Simulation summary

DFT (r2SCAN) gives orthorhombic Cu$_7$O$_3$(AsO$_4$)F$_5$ in #43 a density of 5.54 g cm⁻³, a decomposition energy ΔE$_d$ (compound minus competing phases) of 52 meV/atom and a cohesive energy per atom of 3.94 eV per atom.
DFT (r2SCAN) predicts that DyFe6Ga6 in Immm (remark: 4f levels left out) has a theoretical energy gap of 0.00 eV.
DFT (r2SCAN) predicts that tetragonal SrCoSb$_2$S$_5$ in #127 (remark: the magnetic order is undecided) has a net magnetic moment μ of 0.12 Bohr magnetons per atom.
r2SCAN+rVV10 predicts that wurtzite ZnTe in P63mc has a net magnetic moment μ of 0.00 Bohr magnetons per atom.
r2SCAN+U+rVV10 gives triclinic Ni$_2$O$_2$·H$_2$O in #2 a bulk elastic modulus of 87 GPa.
DFT (r2SCAN) predicts that cubic Sc$_{16}$RuGa$_6$Al$_8$Si in #225 has an E$_f$ of -0.54 eV per atom.
DFT (r2SCAN) gives tetragonal CoVWN$_4$ in #91 a V/N of 10.2 Å^3/atom.
DFT (r2SCAN) predicts that trigonal Ge$_3$Se$_4$ in #147 has a net magnetic moment μ of 0.00 Bohr magnetons per atom.
r2SCAN+rVV10 predicts that triclinic NiAgZnBi$_2$ in #1 has a net magnetic moment μ of 0.00 Bohr magnetons per atom.
r2SCAN+rVV10 predicts that trigonal SrSn$_8$ in #164 has a density of 5.59 g cm⁻³, a decomposition energy ΔE$_d$ (compound minus competing phases) of 27 meV/atom, a cohesive energy per atom of 3.48 eV per atom and a Fermi-level density of states of 0.05 per eV per atom.
DFT (r2SCAN) predicts that tetragonal YSi$_5$ in #139 has a net magnetic moment μ of 0.00 Bohr magnetons per atom.
DFT (r2SCAN) gives hexagonal GaSiO$_2$ in #187 a density of 2.95 g cm⁻³, a decomposition energy ΔE$_d$ (compound minus competing phases) of 160 meV/atom, a cohesive energy per atom of 5.40 eV per atom and a Fermi-level density of states of 0.14 per eV per atom.
r2SCAN+U predicts that CuMgV2O6 in Pna21 (remark: the magnetic order is undecided) has a net magnetic moment μ of 0.10 Bohr magnetons per atom.
DFT (r2SCAN) predicts that the (101) surface plane of tetragonal ordered Rb0.5Li0.5NO3 in P-4m2 has a surface energy γ of 0.05 J m⁻².
a study of an altermagnet's splitting in HSE06 (with r2SCAN's k-mesh correction) predicts that Cu2CrO5 in I41/a (remark: from a coarse k-mesh) has a mean altermagnetic spin-splitting energy calculated with the HSE06 hybrid functional of 0.088 eV.
r2SCAN+rVV10 gives the (100) face of monoclinic Mg$_2$(CH$_2$O$_2$N)(BO$_3$) in #4 an E$_{vac}$ − E$_{VBM}$ of 6.63 eV.
DFT (r2SCAN) gives Co6NiPt in P-6m2 a site magnetic moment (max.) of 2.00 μ_B, a J$_s$ of 1.54 T, a Fermi-level spin polarization magnitude of 40 % and a min(E$_{non}$-FM) − E$_{FM}$ of 111 meV per magnetic atom.
vdW-DF3-opt2 gives hexagonal Bi2Ge2Te5 in P-3m1 a V/N of 31.1 Å^3/atom.
r2SCAN+rVV10 gives orthorhombic YRhTiO$_5$ in #55 an E$_f$ of -2.83 eV per atom.
DFT (r2SCAN) predicts that Zn3MoO5 in P3 has a density of 6.11 g cm⁻³, a decomposition energy ΔE$_d$ (compound minus competing phases) of 109 meV/atom and a cohesive energy per atom of 4.39 eV per atom.
DFT (r2SCAN) predicts that triclinic BaZrNbSe$_5$ in #2 has a theoretical lowest direct bandgap of 0.19 eV.
r2SCAN+rVV10 predicts that the (001) surface of TiSe2S in P21/m has an E$_{vac}$ − E$_{VBM}$ of 5.38 eV.
r2SCAN+rVV10 gives tetragonal BiAlO$_4$ in #109 a bulk elastic modulus of 186 GPa.
UppASD on a fit to orders in HSE06 predicts that monoclinic La$_2$CuNiO$_5$ in #15 (couplings: orders-hse06, transition: Néel, kelvin: 300) has a highest magnon frequency at 300 K of 53.8 THz, a linewidth of the highest-frequency magnons at 300 K of 3.0 THz and a Néel temperature T$_N$ adopted in atomistic spin dynamics (ASD) of 729 K.
DFT (r2SCAN) gives tetragonal TaFe$_3$ in #123 a modulus of rigidity (G) of 97 GPa and an elastic modulus of 249 GPa.
DFT (r2SCAN) predicts that monoclinic LaTa$_5$N$_4$ in #12 has a density of 12.28 g cm⁻³, a decomposition energy ΔE$_d$ (compound minus competing phases) of 124 meV/atom, a cohesive energy per atom of 7.39 eV per atom and a Fermi-level density of states of 0.29 per eV per atom.
DFT (r2SCAN) gives orthorhombic Sr$_3$LaWN$_5$ in #33 a theoretical lowest direct bandgap of 2.01 eV.
DFT (r2SCAN) predicts that monoclinic BaY$_2$TiO$_6$ in #12 has a theoretical lowest direct bandgap of 1.24 eV.
DFT (r2SCAN) gives a (01-12)-oriented rhombohedral ZrNb$_2$Fe$_4$Co surface in #160 a surface energy γ of 2.50 J m⁻².
r2SCAN+U predicts that monoclinic Co$_4$Fe$_8$V$_3$O$_{18}$(PO$_4$)$_3$ in #5 has a site magnetic moment (max.) of 3.94 μ_B and a min(E$_{non}$-FM) − E$_{FM}$ of -71 meV per magnetic atom.
hybrid DFT (HSE06) predicts that rhombohedral CsRb$_3$MgCr$_3$Cl$_{12}$ in #148 has a theoretical energy gap of 2.09 eV.
r2SCAN+rVV10 predicts that V3PdSb3 in C2/c has a net magnetic moment μ of 0.14 Bohr magnetons per atom.